Calculated properties

| crystal | symmetry | case | theory | remark | E_surf [J/m^2] |
|---|---|---|---|---|---|
| HfV3C4(11-20) surface | No. 166 | slab thickness = 4.5 Å | r²SCAN | - | 3.32 |
| Ti2WGe2(100) surface | No. 127 | slab thickness = 13.2 Å | GGA-PBEsol | - | 2.41 |
| Nb3VN4(11-20) surface | No. 156 | slab thickness = 6.2 Å | PET-OMAD-S (machine-learned potential) | - | 1.36 |
| LaInAl | P-6m2 | (11-20) surface, 4.8 Å film | AM05 | doubtful: it includes the strain energy of another functional's geometry | 1.16 |
| CrRh2Co(100) surface | No. 139 | slab thickness = 3.7 Å | HSE | doubtful: it includes the strain energy of another functional's geometry | 2.06 |
| LiTl2TiCl6(10-10) surface | No. 164 | slab thickness = 5.9 Å | r²SCAN | - | 0.09 |
| ZrNi2Si2(100) surface | No. 129 | slab thickness = 5.7 Å | r²SCAN | - | 2.09 |
| AcHO2(100) surface | No. 11 | slab thickness = 8.7 Å | GGA-PBEsol | - | 0.51 |
| Ta6RhPt5 | Immm | (001) surface, 11.8 Å film | HSE | doubtful: it includes the strain energy of another functional's geometry | 2.89 |
| zircon-type scandium orthoarsenate(110) surface | No. 141 | slab thickness = 9.5 Å | r²SCAN | - | 0.97 |
| MgZnS2 | P3m1 | (11-20) surface, 5.8 Å film | GGA-PBEsol | - | 0.54 |
| Ag8In3(110) surface | No. 12 | slab thickness = 11.2 Å | PET-MAD-S 1.6 (machine-learned potential) | - | 0.91 |
| Hf2Ta2NbC5(001) surface | No. 139 | slab thickness = 11.2 Å | optB88-vdW | doubtful: it includes the strain energy of another functional's geometry | 1.96 |
| Nb2WRuO8 | Cmmm | (010) surface, 6.9 Å film | r²SCAN | - | 1.19 |
| Cs2TeCl4Br2(100) surface | No. 139 | slab thickness = 3.8 Å | r²SCAN | - | 0.12 |
| TaNbGe(001) surface | No. 62 | slab thickness = 8.4 Å | SevenNet-l3i5 (machine-learned potential) | - | 1.86 |
| ScCuSnSe2Te | Cmcm | (110) surface, 11.3 Å film | r²SCAN | - | 0.34 |
| Rb2Au2SeTe(010) surface | No. 38 | slab thickness = 3.5 Å | HSE | doubtful: the cells may differ in a second way, such as a distortion that only some of them made, so their differences needn't come from the stated change | 0.16 |
| double perovskite In2MnNiO6(010) surface | - | slab thickness = 10.6 Å | PBEsol+U | doubtful: it includes the strain energy of another functional's geometry | 1.60 |
| Au5Ag6Cu | Immm | (001) surface, 12.0 Å film | r²SCAN | - | 1.00 |
| SiGe2N4 | P21/m | (010) surface, 6.0 Å film | PET-OMat-S (machine-learned potential) | - | 2.08 |
| Nb6Mo5Co(001) surface | No. 71 | slab thickness = 13.5 Å | GGA-PBEsol | - | 2.96 |
| Pb4SnSeTe4(11-20) surface | No. 166 | slab thickness = 6.7 Å | r²SCAN+rVV10 | - | 0.61 |
| La5As4Bi | R-3m | (11-20) surface, 8.7 Å film | HSE | doubtful: it includes the strain energy of another functional's geometry | 1.06 |